{"compound": "amorphous Ga-Zn oxide (Ga:Zn = 2:1)", "system": "96 O atoms, defect-free, quenched sample 6", "method": "HSE06 on r2SCAN geometries", "remark": "such values missed their lab check; a learned potential made the glass", "mean size of the quadrupole coupling C_Q of ¹⁷O (over all) [MHz]": 4.97, "mean size of the quadrupole coupling C_Q of ¹⁷O (over the 80 bonded to 3 metals) [MHz]": 5.34, "mean size of the quadrupole coupling C_Q of ¹⁷O (over the 14 bonded to 4 metals) [MHz]": 2.90}
{"compound": "amorphous In-Ga-O with In:Ga = 2:1", "system": "108 O atoms, pristine structure from quench run 7", "method": "HSE06 on r2SCAN geometries", "remark": "such values missed their lab check; a learned potential made the glass", "mean size of the quadrupole coupling C_Q of ¹⁷O (over all) [MHz]": 3.80, "mean size of the quadrupole coupling C_Q of ¹⁷O (over the 55 bonded to 3 metals) [MHz]": 4.87, "mean size of the quadrupole coupling C_Q of ¹⁷O (over the 52 bonded to 4 metals) [MHz]": 2.69}
{"compound": "amorphous In-Zn-O with In:Zn = 1:1", "system": "90 O atoms, pristine structure from quench run 5", "method": "r²SCAN", "remark": "such values missed their lab check; a learned potential made the glass", "mean size of the quadrupole coupling C_Q of ¹⁷O (over all) [MHz]": 2.74, "mean size of the quadrupole coupling C_Q of ¹⁷O (over the 16 bonded to 3 metals) [MHz]": 4.16, "mean size of the quadrupole coupling C_Q of ¹⁷O (over the 71 bonded to 4 metals) [MHz]": 2.47, "mean size of the quadrupole coupling C_Q of ¹⁷O (over the 3 bonded to 5 metals) [MHz]": 1.58}
{"compound": "amorphous Ga-Zn-O with Ga:Zn = 1:2", "system": "84 O atoms, pristine structure from quench run 5", "method": "r²SCAN", "remark": "such values missed their lab check; a learned potential made the glass", "mean size of the quadrupole coupling C_Q of ¹⁷O (over all) [MHz]": 3.62, "mean size of the quadrupole coupling C_Q of ¹⁷O (over the 43 bonded to 3 metals) [MHz]": 4.71, "mean size of the quadrupole coupling C_Q of ¹⁷O (over the 40 bonded to 4 metals) [MHz]": 2.52}
{"compound": "a-InGaZnO (In:Ga:Zn = 5:1:6)", "system": "defect-free", "method": "r2SCAN with semicore states", "remark": "such values missed their lab check; a learned potential made the glass", "mean size of the quadrupole coupling C_Q of ¹⁷O (mean over 7 quenched samples) [MHz]": 2.94, "mean size of the quadrupole coupling C_Q of ¹⁷O (lowest of 7 quenched samples) [MHz]": 2.65, "mean size of the quadrupole coupling C_Q of ¹⁷O (highest of 7 quenched samples) [MHz]": 3.05, "scatter (1σ) of the mean size of the quadrupole coupling C_Q of ¹⁷O (over 7 quenched samples) [MHz]": 0.15, "mean size of the quadrupole coupling C_Q of ⁶⁷Zn (mean over 7 quenched samples) [MHz]": 21.5, "mean size of the quadrupole coupling C_Q of ⁶⁷Zn (lowest of 7 quenched samples) [MHz]": 20.7}